Computed values

Q: What does optB88-vdW give for a freestanding sheet of BrPTi in Pmmn, #59 (1 layer) (remark: doubtful)?
A: The electronic DOS in a window of about ±0.2 eV centered on the Fermi energy is 0.173 states/eV per atom.

Q: What does PW91 give for the (110) surface plane of Ta-Ti-Ru compound TaTiRu2 in P4/mmm, #123 (8.7 Å film) (remark: doubtful)?
A: The electronic DOS in a window of about ±0.2 eV centered on the Fermi energy is 0.721 states/eV per atom.

Task: estimate the PBEsol result for Cu3Au-type Ag3Au (111) (4.7 Å film) (remark: doubtful).
Answer: electronic DOS in a window of about ±0.2 eV centered on the Fermi energy 0.274 states/eV per atom

Task: estimate the optB88-vdW result for the (110) surface plane of W-Mo compound W4Mo in C2/m, #12 (8.5 Å film).
Answer: electronic DOS in a window of about ±0.2 eV centered on the Fermi energy 0.780 states/eV per atom

Q: What does AM05 give for nickel (111) (8.0 Å film)?
A: The electronic DOS in a window of about ±0.2 eV centered on the Fermi energy is 1.779 states/eV per atom, the electron spin polarization in an energy window around E_F is -80.63 % and the largest atomic spin magnetic moment is 0.652 Bohr magnetons.

Q: What does vdW-DF-cx give for a sheet of TaWS2Te2 in Cm (2 layers)?
A: The electronic DOS in a window of about ±0.2 eV centered on the Fermi energy is 0.702 states/eV per atom.

Task: estimate the r2SCAN result for the Ag-Al compound AgAl in P-6m2, #187.
Answer: electronic DOS in a window of about ±0.2 eV centered on the Fermi energy 0.232 states/eV per atom and Fermi-surface average of v_F 10.40 10⁵ m/s

Task: estimate the PBE result for GePd2Si (100) in P21, #4 (14.8 Å film).
Answer: electronic DOS in a window of about ±0.2 eV centered on the Fermi energy 0.368 states/eV per atom